Simulation summary

* amorphous SiO<sub>2</sub> surface with an OH density of 4.1 nm⁻², reaction O-[C5H13O2Si]* + HfCl4 → O-HfCl3* + [C5H13O2Si]Cl at a full inhibitor layer of trimethoxy(propyl)silane (bound by Si(nPr)(OMe)3 + H* → SiC5H13O2* + CH4O; 2.8 per nm²), less one molecule per cell,, 1.45 nm² surface unit cell: r2SCAN+rVV10 (remark: an unconfirmed saddle; one patch of a glass that a learned potential made; the slab has a lower form) reacting Si-Cl distance at the transition state 2.33 angstrom, reacting Hf-O distance at the transition state 2.33 angstrom, reacting Si-O distance at the transition state 1.92 angstrom, reacting Hf-Cl distance at the transition state 2.67 angstrom